Within optB88-vdW//rev-vdW-DF2, the reaction RuCp2* → Ru(Cp)* + (Cp)* on Ru(0001) precovered with 7.5 NH per nm² (surface cell area 1.59 nm²) (remark: the same calculation in rev-vdW-DF2 missed its lab check on clean surfaces' barriers; the barrier may be too high, as the path starts above the reactants' lowest state; DFT didn't follow the whole path) is found to have an activation barrier from the adsorbed reactant of 1.83 eV and an energy of the transition state relative to the gas-phase reactant of 0.85 eV.